Calculated properties

a mean-field microkinetic model on optB88-vdW//rev-vdW-DF2 (worse than guessing on published processes) run on thermal ALD cycle W(CH₃)₆/purge/CH₃CH₂I/purge/H₂/purge for W growth on W(110), doses: 10 Pa for 2 s then 100 Pa for 10 s then 100 Pa for 10 s, with 5 s purges (remark: this model missed its lab check; the model has no sink for the precursor's carbon, so any that stays limits growth; saturation is unsure, as dense layers rebuild the surface; no growth of W, with solid C favoured; that may be false, as this functional puts deposition too far uphill) finished: net growth per cycle (GPC) of W at 100 °C = 0.00 atoms/nm², net growth per cycle (GPC) of W at 400 °C = 0.00 atoms/nm²